DFT-PBEsol run on tetragonal LiYTe2 in P4/mmm finished: average DOS within approximately ±0.2 eV of the Fermi level = 0.233 states/eV per atom, mean magnitude of the group velocity on the Fermi surface = 3.021 10⁵ m/s, Hill shear modulus = 25.35 GPa, VRH Young's modulus = 64.82 GPa, elastic stiffness coefficient c11 = 72.54 GPa, elastic stiffness coefficient c12 = 41.13 GPa
DFT-PBEsol run on monoclinic BaSr2CaS4 in P2/m finished: polycrystalline shear wave velocity = 2.964 km s⁻¹, elastic-constant Debye temperature T_D = 326.6 K
DFT-r2SCAN run on orthorhombic ordered Cd0.5Hg0.5S in Pmn21, cell parameters taken from CdHgSe2 finished: avg. NN distance r_NN = 2.659 Å, avg. NN distance at the S site (4 neighbors) = 2.667 Å
DFT-PBEsol run on orthorhombic ordered InAs0.25Sb0.75 in Pmm2, +2% biaxial strain parallel to (001) finished: average volume per atom = 33.5 Å3/atom